Calculated properties

At the HSE level, Sr2RuAlO6 (space group Fm-3m, no. 225) (remark: not the ground state) shows a lattice constant a of 7.678 Å, a density of 5.859 g/cm³, a mean distance to the nearest neighbour of 2.071 Å, a shortest distance from Al to its first shell of neighbours of 1.907 Å and a longest distance from Al to its first shell of neighbours of 1.907 Å.

At the r²SCAN level, Ba2YPdO6 (space group Fm-3m, no. 225) shows a lattice constant a of 8.347 Å, a density of 6.465 g/cm³ and a mean distance to the nearest neighbour of 2.192 Å.

According to GGA-PBEsol, Sr6AlFeO2 (space group Fm-3m) has a lattice constant a of 10.16 Å, a density of 4.061 g/cm³, a mean distance to the nearest neighbour of 2.749 Å, a shortest distance from Sr to its first shell of neighbours of 2.539 Å and a longest distance from Sr to its first shell of neighbours of 2.539 Å.

At the r²SCAN level, MgRuO4 (space group Pnc2, no. 30) shows a lattice constant a of 5.031 Å, a lattice constant b of 4.495 Å, a lattice constant c of 5.566 Å, a density of 4.997 g/cm³, a mean distance to the nearest neighbour of 1.877 Å and a shortest distance from Mg to its first shell of neighbours of 2.016 Å.